Computed values

Formula & Method & Remark & Result \\
\hline
single B adatom on the bare Ti termination of TiN(111) & RPBE & the same calculation in r2SCAN+rVV10 missed its lab check on barriers; the program warned about an electronic state; the slab's magnetism may be an artefact & hopping diffusion barrier in the easiest direction 0.773 eV \\
isolated Co adatom on a pseudomorphic Ir monolayer on Cu(111) & RPBE & not checked against measurements; probably depends on the cell's size; the added element's arrangement is assumed & hopping diffusion barrier in the easiest direction 0.260 eV \\
a single Na adatom on bare Si(100), with buckled dimers (p(2×2)) & HSE06//r2SCAN+rVV10 & the same calculation in r2SCAN+rVV10 missed its lab check on barriers; probably depends on the cell's size & hopping diffusion barrier in the easiest direction 0.165 eV \\
a single Re adatom on Mo(110) & r2SCAN+rVV10 & this method missed its lab check on barriers & hopping diffusion barrier in the easiest direction 0.786 eV \\
a single Co adatom on Au(111) under 1.5% of biaxial tension & r2SCAN+rVV10 & not checked against measurements & hopping diffusion barrier in the easiest direction 0.103 eV; barrier for exchange with a surface atom 0.662 eV \\
a single P adatom on Ir(100) & RPBE & the same calculation in r2SCAN+rVV10 missed its lab check on barriers & hopping diffusion barrier in the easiest direction 1.144 eV \\
adsorbed Ag monomer on compressively strained Al(111) (3%, biaxial) & r2SCAN+rVV10 in VASP & not checked against measurements & hopping diffusion barrier in the easiest direction 0.072 eV \\
individual Zn atom on an uncovered GaAs(110) substrate & DFT (PBEsol) & the same calculation in r2SCAN+rVV10 missed its lab check on barriers & hopping diffusion barrier in the easiest direction 0.541 eV; hopping diffusion barrier in the second easiest direction 0.798 eV \\
adsorbed Ta monomer on compressively strained W(110) (3%, biaxial) & RPBE & not checked against measurements & hopping diffusion barrier in the easiest direction 0.688 eV \\
single Au adatom on monolayer h-BN under 1.5% of biaxial tension & r2SCAN+rVV10 & this method missed its lab check on barriers & hopping diffusion barrier in the easiest direction 0.100 eV \\
single Co adatom on Ru(0001) with 0.25 ML Ga substituted into the top layer & DFT (PBEsol) & not checked against measurements; a lower route may have been missed; the added element's arrangement is assumed & hopping diffusion barrier in the easiest direction 0.630 eV \\
Sn monomer on Re(0001) & RPBE & the same calculation in r2SCAN+rVV10 missed its lab check on barriers & hopping diffusion barrier in the easiest direction 0.115 eV \\
individual Ga atom on an uncovered InP(110) substrate & DFT (PBEsol) & the same calculation in r2SCAN+rVV10 missed its lab check on barriers & hopping diffusion barrier in the easiest direction 0.332 eV; hopping diffusion barrier in the second easiest direction 0.564 eV \\